We ran r2SCAN on a neutral cobalt antisite on the gold site in ZrCo4Au (No. 216) (24-atom cell) and found that its mean radial shift ⟨Δr⟩ of the defect's first neighbours (negative if inward) is -0.029 angstrom and its max. displacement of host atoms is 0.041 angstrom.

We ran vdW-DF-cx on PdIn2 (No. 70) and found that its density of states N(E) averaged over approximately EF ± 0.4 eV is 0.358 states/eV per atom.

We ran r2SCAN+D3(BJ) on a neutral scandium antisite on the yttrium site (site 3 of 3) in Y3Sc5N8 (No. 10) (32-atom cell, from the pure elements) and found that its E_form is -0.5 eV.

When In3GaTe2Se2 (No. 6) is calculated with r2SCAN+D3(BJ), the mean atomic volume is 32 Å^3/atom.

When LaAg2Al2 (No. 129) is calculated with HSEsol, the density of states N(E) averaged over approximately EF ± 0.2 eV is 0.525 states/eV per atom.

We ran HSE03 on Ca3SnSe4(110) (No. 123) (11.8 Å film) (remark: doubtful: it includes the strain energy of another functional's geometry) and found that its surface energy γ is 0.3 J m⁻².

We ran MACE-MPA-0 (machine-learned potential) on Zr5Fe4Rh (No. 123) and found that its lowest ω_opt(Γ) (< 0 if imaginary) is 39.43 cm^-1.

We ran r2SCAN on copper at the manganese position (next to 2 Fe, 8 Mn and 2 Pt) in Mn6FePt (No. 123) (1 in 24) and found that its density of states N(E) averaged over approximately EF ± 0.4 eV is 1.237 states/eV per atom, its electron spin polarization in an energy window around EF is 17.22 %, its total spin moment ms of the cell is 72.11 μ_B and its largest local magnetic moment (spin contribution) is 3.206 μ_B.

We ran SCAN on Al5PSb4 (No. 44) (remark: doubtful: it includes the strain energy of another functional's geometry) and found that its E_form is -0.3 eV/atom.

When WVO4(100) (No. 31) (4.2 Å film) is calculated with r2SCAN+rVV10, the density of states N(E) averaged over approximately EF ± 0.2 eV is 0.137 states/eV per atom, the electron spin polarization in an energy window around EF is 97.37 % and the largest local magnetic moment (spin contribution) is 1.187 μ_B.

When Ni6Ag2Co3CuSn4 (No. 8) is calculated with PBEsol, the calculated band gap is 0.0 eV.

We ran PBEsol on SrRuOsO6(11-20) (No. 149) (7.9 Å film) and found that its average nearest-neighbor distance is 1.918 angstrom, its z_max − z_min of the slab's atomic positions is 7.607 angstrom and its minimum distance between any two atoms is 1.740 angstrom.

When TlHClBr (Cm) is calculated with PBEsol, the mean atomic volume is 35 Å^3/atom.

We ran GW (G₀W₀@r2SCAN) on iron at the gallium position in β-gallium(II) sulfide (No. 194) (1 in 16) (remark: doubtful) and found that its calculated widest DOS gap near the Fermi level EF is 1.553 eV and its calculated electronic gap between occupied and empty levels is 1.553 eV. Measurements on undoped GaS (P63/mmc) find a band gap of 2.5 eV.

When a (100) thin film of SrScP (about 10 Å thick (on the ordered crystal's own axes), with Zr for the outermost Sc) is calculated with HSE12s+SOC, the calculated band gap is 0.0 eV.

When tin at the phosphorus position in Cd2GeSiP4 (No. 82) (1 in 20) is calculated with LDA (remark: doubtful: the moment doesn't fit the electron count, so bands are partly filled on this k-mesh), the total spin moment ms of the cell is 0.613 μ_B and the largest local magnetic moment (spin contribution) is 0.268 μ_B.

We ran r2SCAN on full-Heusler MnCo2Al(110) (4.0 Å film) and found that its magnetic moment per atom is 1.6 μB/atom.

When Y5TiN6(010) (No. 12) (10.1 Å film) is calculated with LDA (remark: doubtful: it includes the strain energy of another functional's geometry), the surface energy γ is 2.1 J m⁻².

We ran PBEsol on a neutral aluminum antisite on the silicon site (4-fold site) in Y2Ni4AlSi3 (No. 115) (30-atom cell) and found that its density of states N(E) averaged over approximately EF ± 0.4 eV is 0.638 states/eV per atom.

We ran rMS-RPBEl on a neutral sulfur monovacancy in a sheet of Ni2Se3S (36-atom cell, from the pure elements) (remark: doubtful: it includes the strain energy of another functional's geometry) and found that its E_form is 0.7 eV.

When a (101) thin film of CaY4Pt5 (about 10 Å thick ({510} on the underlying cubic axes), with Ni for the outermost Pt) is calculated with r2SCAN, the work function φ is 3.6 eV.

We ran rev-vdW-DF2 on Ca2PtAu(010) (No. 38) (7.8 Å film) and found that its work function φ is 3.2 eV.

When copper at the palladium position (site 3 of 7) in Fe3Pd13 (No. 38) (1 in 26) is calculated with r2SCAN, the substitution energy E_sub is 0.1 eV.

When the (010) surface of AgCu5 (Cmmm) (16.4 Å film) is calculated with r2SCAN+SOC (remark: doubtful), the density of states N(E) averaged over approximately EF ± 0.2 eV is 0.374 states/eV per atom.

When a neutral sulfur monovacancy (site 2 of 2) in In5GaSe4S2 (No. 156) (36-atom cell, from the pure elements) is calculated with rVV10, the E_form is 2.5 eV.

When hafnium at the zirconium position in ZrTa3C4 (No. 47) (1 in 4) is calculated with r2SCAN, the lattice parameter along the a axis is 3.187 angstrom, the lattice constant b is 4.512 angstrom, the unit cell dimension c is 6.396 angstrom, the average nearest-neighbor distance at the 6-coordinate dopant site is 2.268 angstrom and the change in cell volume per atom is -0.269 %.

We ran PBEsol on Ca2Al3Se6 (No. 12) and found that its mean atomic volume is 23 Å^3/atom.

When a neutral sulfur monovacancy (next to 4 Cd) in MgCd3S2Se2 (No. 38) (32-atom cell, from the pure elements) is calculated with r2SCAN, the E_form is 3.0 eV.

When LaAu2Ag2(100) (No. 139) (10.0 Å film) is calculated with r2SCAN+SOC, the density of states N(E) averaged over approximately EF ± 0.2 eV is 0.468 states/eV per atom.

We ran PBEsol on a (10-10) thin film of Ta2Nb (about 12 Å thick ({211} on the underlying cubic axes), with Cr for the outermost Ta) and found that its work function φ is 4.1 eV.

When Ta3Cu2Al3 (P3m1) is calculated with r2SCAN, the mean atomic volume is 16 Å^3/atom.

We ran BEEF-vdW on a neutral Co-on-P antisite in CoP2O7 (C2) (30-atom cell) and found that its total spin moment ms of the cell is 9 μ_B and its largest local magnetic moment (spin contribution) is 2.323 μ_B.